Computed values

reaction Ru(dmpd)2* + H* → Ru(dmpd)* + Hdmpd* on Ru(0001), Hdmpd: 2,4-dimethyl-1,3-pentadiene, dmpd: 2,4-dimethylpentadienyl / harmonic transition-state theory on r²SCAN+rVV10//rev-vdW-DF2 (remark: the same calculation in rev-vdW-DF2 missed its lab check on barriers; the saddle is only one stage's, and another may be higher; DFT didn't follow the whole path) / log10 of the forward rate constant in s⁻¹ (200 °C, per site at unit coverages) 4.2 / log10 of the forward rate constant in s⁻¹ (300 °C, per site at unit coverages) 5.8 / log10 of the forward rate constant in s⁻¹ (400 °C, per site at unit coverages) 6.9 / log10 of the backward rate constant in s⁻¹ (300 °C, per site at unit coverages) -21.7
the reaction SiH2Cl2* → SiHCl2* + H* on Mo(321) / harmonic transition-state theory on RPBE//rev-vdW-DF2 (remark: it probably has a faster way to split; the saddle is mainly another motion than the bond's breaking; further bonds break past the saddle) / log10 of the forward rate constant in s⁻¹ (200 °C) 11.3 / log10 of the forward rate constant in s⁻¹ (300 °C) 11.5 / log10 of the forward rate constant in s⁻¹ (400 °C) 11.7 / log10 of the backward rate constant in s⁻¹ (300 °C, per site at unit coverages) -11.3 / log10 of the reaction probability per collision from the gas (300 °C) -5.5
reaction Ir(MeCp)(chd)* + O* → Ir(cyclo[C(CH2)CHCHCHCH])(chd)* + OH* on Ir(111) precovered with 5.0 O per nm², 1.61 nm² cell, chd: 1,3-cyclohexadiene / harmonic transition-state theory on rev-vdW-DF2 (remark: this method missed its lab check on clean surfaces' barriers; may be too fast, as any rise to the separated fragments isn't counted) / log10 of the forward rate constant in s⁻¹ (200 °C, per site at unit coverages) 0.4 / log10 of the forward rate constant in s⁻¹ (300 °C, per site at unit coverages) 2.5 / log10 of the forward rate constant in s⁻¹ (400 °C, per site at unit coverages) 3.9
C–B bond scission in BC* to give C* and B* on Rh(111) / harmonic transition-state theory on rev-vdW-DF2 (remark: this method missed its lab check on barriers) / log10 of the forward rate constant in s⁻¹ (200 °C) 4.3 / log10 of the forward rate constant in s⁻¹ (300 °C) 5.8 / log10 of the forward rate constant in s⁻¹ (400 °C) 6.9 / log10 of the backward rate constant in s⁻¹ (300 °C, per site at unit coverages) 3.3